First-principles data

crystal  functional  remark  thermochemical threshold energy at 0 K [eV]
gas-phase dissociative electron attachment e⁻ + IrCp(CO)(NH3) → Ir(CO)(NH3)⁻ + Cp  B2GP-PLYP-D3(BJ)//ωB97X-D3(BJ)  not checked against measurements  2.30
the gas-phase dissociative electron attachment e⁻ + RuI2(CO) → RuI(CO) + I⁻  r²SCAN-D4//ωB97X-D3(BJ)  not checked against measurements; a ground state's spin is unsure  -0.29
gas-phase ion-pair formation e⁻ + SiMe3Br → SiMe3⁺ + Br⁻ + e⁻  r²SCAN-D4//ωB97X-D3(BJ)  not checked against measurements  7.22
the gas-phase dissociative ionization e⁻ + SnH(NMe2) → SnH⁺ + NMe2 + 2 e⁻  PBE0-D3(BJ)//ωB97X-D3(BJ)  not checked against measurements  9.95